Calculated properties

At the WC level, rhombohedral FeCsF6 [R-3] shows a cell volume per atom of 17 Å3/atom.
According to mBEEF, hexagonal GaRuU [P-62m] has a calculated band gap of 0.0 eV. Experimentally, it has a band gap of 0 eV (ZrNiAl type, a metal, no gap).
According to PET-OMat-S (machine-learned potential), orthorhombic PdSmGe [Cmcm] has a cell volume per atom of 21 Å3/atom.
According to vdW-DF3-opt2, tetragonal PbRb2Br2I2 [I4/mmm] has a compression modulus of 16 GPa.
According to DFT-PBEsol, Ir3Ni [P4/mmm] (on the lattice of Pt3Ni) has an average DOS within approximately ±0.2 eV of the Fermi level of 1.309 states/eV per atom and a Fermi velocity averaged over the Fermi surface of 3.624 10⁵ m/s.
According to DFT (r2SCAN), tetragonal AgSrTeBr [P4/nmm] (at the lattice parameters of SrAgTeCl) has a directionally averaged hole effective mass (harmonic mean) of 0.530 m_0.
According to DFT (LDA), RePtS3Se [P3m1] (on the lattice of TaPtS3Se) has a magnetic moment per atom of 0.1 μ_B/atom.
According to optB88-vdW+U, trigonal Ni2CdBr6 [P-31m] has a largest atomic spin magnetic moment of 1.628 μ_B.
At the PET-MAD-S 1.6 (machine-learned potential) level, rhombohedral InNa5F8 [R-3m] (C2/m before relaxation) shows a cell volume per atom of 15 Å3/atom.
At the HISS level, YIn3C3 [P63/mmc] shows a calculated minimum direct band gap of 1.619 eV.
At the rev-vdW-DF2 level, monoclinic ordered GaSe0.25S0.75 [C2/m] (C2/m ordering, 50% unlike pairs) shows a calculated band gap of 1.1 eV.
According to DFT (r2SCAN), monoclinic Cd2Pb2SSe3 [Cm] (remark: doubtful) has a conduction-band effective mass of 0.21 m_0.